cubic yttrium(III) oxide in Ia3̄, cubic, Feᵢ diffusion, path: the lowest for long-range travel, charge 0 by DFT (PBEsol) (remark: a rival form or path lies close; the supercell may bias an open shell's anisotropy; not checked against measurements) => lowest principal value of the elastic dipole difference, saddle point minus orientation-averaged ground state (positive = expansive) -4.1 eV, intermediate principal component of the activation elastic dipole, saddle point minus orientation-averaged ground state (positive if it expands the crystal) 4.4 eV, largest eigenvalue of ΔP_ij = P_ij(saddle) − ⟨P_ij(ground state)⟩ averaged over orientations (positive for lattice expansion) 6.1 eV
cubic boron arsenide, Siᵢ diffusion, path: the lowest for long-range travel, charge 0 by DFT (PBEsol) (remark: a rival form or path lies close; not checked against measurements) => lowest principal value of the elastic dipole difference, saddle point minus orientation-averaged ground state (positive = expansive) -8.7 eV, intermediate principal component of the activation elastic dipole, saddle point minus orientation-averaged ground state (positive if it expands the crystal) -6.9 eV, largest eigenvalue of ΔP_ij = P_ij(saddle) − ⟨P_ij(ground state)⟩ averaged over orientations (positive for lattice expansion) 9.7 eV